Calculated properties

Within r²SCAN+U, the (010) surface of Ni3(BO3)2 in Pnnm (ending in O over half a plane of B, 2 O and 3 Ni) is found to have a site-projected magnetic moment of the outermost Ni atoms of 1.61 μ_B.

Within DFT-r2SCAN, the (010) facet of dicobalt boride (Co2B) in #70 (top layer Co, then Co2B2) is found to have a site-projected magnetic moment of the outermost Co atoms of 1.87 μ_B.

Within DFT-r2SCAN, the (111) surface of CuCr2S4 in Fd-3m (ending in half a plane of Cr over Cu) is found to have a site-projected magnetic moment of the outermost Cr atoms of 2.94 μ_B.

The (001) facet of BaF3 in #59 (top layer 2 F, then Ba) was studied in DFT-r2SCAN, where its site-projected magnetic moment of the outermost F atoms equals 0.46 μ_B.

The (101) facet of diiron arsenide (Fe2As) in #129 (top layer Fe, then Fe and As) was studied in DFT-r2SCAN, where its site-projected magnetic moment of the outermost Fe atoms equals 2.44 μ_B.

Within DFT-r2SCAN, the (10-11) facet of hexagonal nickel selenide in #194 (top layer half a plane of Ni, then Se) is found to have a site-projected magnetic moment of the outermost Ni atoms of 0.67 μ_B.

The (112) facet of Al2CoFe in #139 (top layer Al2CoFe, then Al2CoFe) was studied in DFT-r2SCAN, where its site-projected magnetic moment of the outermost Fe atoms equals 2.60 μ_B and its site-projected magnetic moment of the outermost Co atoms equals 1.09 μ_B.

Within DFT-r2SCAN, the (10-10) facet of AlBiIrO6 in #163 (top layer half a plane of Bi2O4, then AlIr) is found to have a site-projected magnetic moment of the outermost Ir atoms of 0.24 μ_B.

The (114) surface of SrMnAsF in P4/nmm (ending in As over Sr) was studied in DFT-r2SCAN, where its site-projected magnetic moment of the outermost Mn atoms equals 4.00 μ_B.

Within DFT-r2SCAN, the (001) facet of Cu3La4MoO12 in #11 (top layer O, then La2MoO5) is found to have a site-projected magnetic moment of the outermost Cu atoms of 0.51 μ_B.

Within DFT-r2SCAN, the (111) facet of NiRh2S4 in #227 (top layer half a plane of Rh, then Ni) is found to have a site-projected magnetic moment of the outermost Ni atoms of 0.42 μ_B.

The (10-11) facet of Br9Rb3V2 in #194 (top layer Br, then Rb) was studied in r²SCAN+U+rVV10, where its site-projected magnetic moment of the outermost V atoms equals 1.80 μ_B.